Crystal, System, Theory, Remark, Result
a Si dangling bond (backed by two Si and one Ge) near the interface of HfO2/SiO2 on Si0.75Ge0.25(001) strained to Si, "0.4 Å into the Si0.75Ge0.25 from interface 1, the upper (001) face of Si0.75Ge0.25 against SiO2, total charge 0, reaction: among the atoms of Si• + HF, a step that breaks Ge-Si, Hf-F and O-H and forms Si-F and Si-H", RPBE, one path at one site in one model; a more direct path may be much lower; not checked against measurements, E_TS relative to neutral DB + HF(g) 1.18 eV
Si dangling bond backed by three C near the nitrided SiO2/4H-SiC interface on the polar faces, "0.7 Å into the 4H-SiC from interface 1, the Si face, (0001), of 4H-SiC against nitrided SiO2, total charge 0, reaction: Si• + HF → Si-F + H", HISS, one path at one site in one model; not checked against measurements, E_TS relative to neutral DB + HF(g) 1.27 eV; reaction energy from isolated reactants to isolated products -0.58 eV
"unsaturated bond on a Ga atom bonded to three N atoms, close to the interface of Al2O3 on Al0.25Ga0.75N(0001)", "0.9 Å into the Al0.25Ga0.75N from interface 1, the Ga face, (0001), of Al0.25Ga0.75N against Al2O3, total charge 0, reaction: Ga• + HF → Ga-F + H", HISS, "one path at one site in one model; the released atom ends up bonded, not free; not checked against measurements", E_TS relative to neutral DB + HF(g) 1.32 eV; energy of the reaction-path end point relative to the neutral dangling bond and HF at infinite separation 0.62 eV; reaction energy from isolated reactants to isolated products 0.27 eV
dangling bond of N3≡Si• type near the Si3N4 interface with both polar faces of Al0.25Ga0.75N, "1.0 Å into the amorphous Si3N4 from interface 2, the N face, (000-1), of Al0.25Ga0.75N against Si3N4, total charge 0, reaction: Si• + HF → Si-F + H", LC-ωPBE, "one path at one site in one model; the released atom ends up bonded, not free; not checked against measurements", E_TS relative to neutral DB + HF(g) -0.38 eV; reaction energy from isolated reactants to isolated products -0.82 eV
Si(110)/SiO2 system, "Si dangling bond (backed by three Si, a centre of the Pb family) near the interface, 0.7 Å into the Si from interface 2, total charge 0, reaction: Si• + HF → Si-F + H", RPBE, "one path at one site in one model; the released atom ends up bonded, not free; an end point may not be fully relaxed; more than one step, with one saddle converged; not checked against measurements", E_TS relative to neutral DB + HF(g) 1.48 eV
Si3≡Si• dangling bond near the Si2N2O/Si(001) interface, "1.0 Å into the Si from interface 2, total charge 0, reaction: Si• + HF → Si-F + H", r²SCAN, "one path at one site in one model; a route with other bond changes is lower; the released atom ends up bonded, not free; not checked against measurements", E_TS relative to neutral DB + HF(g) 1.35 eV
Si3≡Si• dangling bond near the Al2O3/Si(001) interface, "0.9 Å into the Si from interface 1, the upper (001) face of Si against Al2O3, total charge 0, reaction: Si• + HF → Si-F + H", HISS, "one path at one site in one model; the released atom ends up bonded, not free; more than one step, with one saddle converged; not checked against measurements", E_TS relative to neutral DB + HF(g) 0.52 eV
As atom with a dangling bond and two back bonds to Ga near the boundary between Al2O3 and As-terminated (001) GaAs, "0.7 Å into the GaAs from interface 1, the upper As-terminated (001) face of GaAs against Al2O3, total charge 0, reaction: among the atoms of As• + HF, a step that breaks As-As, O-Al and F-H and forms As-H, As-As and Al-F", r²SCAN, one path at one site in one model; a more direct path may be much lower; may include a change elsewhere in the stack; not checked against measurements, E_TS relative to neutral DB + HF(g) 0.02 eV